Computed values

Calculations on SnSiO$_4$ [P-42$_1$m, No. 113] with PET-MAD-S 1.6+D3(BJ) (machine-learned potential) yield an elastic stiffness coefficient c$_{44}$ of 138.2 GPa, an isotropic Poisson ratio (VRH) of 0.260, a speed of sound (longitudinal, polycrystalline) of 8.481 km/s, a transverse wave speed c$_T$ in a polycrystalline solid of 4.832 km/s and an elastic Debye temperature θ$_D$ of 748.5 K.

Calculations on Ga$_2$PAs [Pmn2$_1$, No. 31] with PBEsol (remark: doubtful) yield an ε(0) of 13.6.